Computed values

[r2SCAN+rVV10] Y5TeSe4 in C2/m: CIELAB lightness = 75, a* (CIELAB colour) = 4, color parameter b* = 44, CIELAB chroma C* = 44
[DFT (r2SCAN)] cubic CuSn4S8 in F-43m, No. 216: DOS(E_F) = 0.23 per eV per atom
[DFT (r2SCAN)] L21 Co2VGa: Co 3d partial density of states at the Fermi level per eV per Co atom = 0.20, V 3d partial density of states at the Fermi level per eV per V atom = 0.57, Ga 4s partial density of states at the Fermi level per eV per Ga atom = 0.005, Ga 4p partial density of states at the Fermi level per eV per Ga atom = 0.091
[r2SCAN+rVV10] orthorhombic K2ZrTeSe2 in Cmcm, No. 63: average volume per atom = 33 Å³/atom
[DFT (r2SCAN)] Y2MnScS6 in P21/c: magnetic moment = 0.0 μ_B/atom
[DFT (r2SCAN)] tetragonal KNbF6 in P42/mcm, No. 132: calculated smallest direct band-gap energy E_g,dir = 6.13 eV
[DFT (r2SCAN)] monoclinic Ca2Rh2Ga3Sn in Cm, No. 8: average Bader volume of Ca = 13.8 Å³, average Bader volume of Rh = 23.0 Å³, average Bader volume of Ga = 19.6 Å³, average Bader volume of Sn = 25.7 Å³
[r2SCAN+rVV10] orthorhombic Sr2ZnBi2 in Ibam, No. 72: magnitude of e²qQ/h at the Zn site = 3.19 MHz, highest nuclear quadrupole resonance frequency of zinc = 0.953 MHz, V_zz(Bi) = -34.4 ×10²¹ V/m², Bi quadrupolar asymmetry parameter η_Q = 0.27, magnitude of e²qQ/h at the Bi site = 351 MHz, highest nuclear quadrupole resonance frequency of bismuth = 58.1 MHz
[hybrid DFT (HSE06)] trigonal IrSCl in P3m1, No. 156: calculated VBM–CBM gap = 2.7 eV
[r2SCAN shifted to the HSE06 gap] monoclinic Ag2BiZnF8 in P2/m, No. 10: long-wavelength index of refraction = 2.85, electronic dielectric constant = 8.10, refractive index at 589 nm = 1.64, long-wavelength Δn = 2.512, optical anisotropy Δn (589 nm) = 0.642, absorption threshold for vertical transitions at α = 1 μm⁻¹ = 0.58 eV
[DFT (r2SCAN)] monoclinic Fe2Pd2Pt5 in C2/m, No. 12: E_f = -0.2 eV per atom
[r2SCAN+U] K2LiUBr6 in Fm-3m: m*_DOS (electrons) = 0.31 m₀, electron effective density of states (Nc) at room temperature = 4.4e+18 per cm³, energy distance to the next-lowest conduction band with the same spin orientation = 0.17 eV, separation between E_c↑ and E_c↓ = 0.03 eV, effective mass (holes) = 39 m₀, m_h* (DOS) = 15 m₀